First-principles data

Q: What does PBEsol give for Co₃Pt₃Ni₂ [No. 69] (remark: doubtful: the cell and its end members may not have kept one structure)?
A: The mixing enthalpy with respect to Pm3̄m Co₃Ni and Pm3̄m Pt₃Ni is -21.54 meV/atom.

Q: What does PBEsol give for Co₅PtNi₂ [No. 139]?
A: The mixing enthalpy with respect to Pm3̄m Co₃Ni and Pm3̄m Pt₃Ni is -1.39 meV/atom, the Voigt-Reuss-Hill Poisson ratio ν_VRH is 0.277, the polycrystalline P-wave velocity is 5.979 km s⁻¹, the polycrystalline shear wave velocity is 3.318 km s⁻¹ and the ΘD (elastic) is 493.1 K.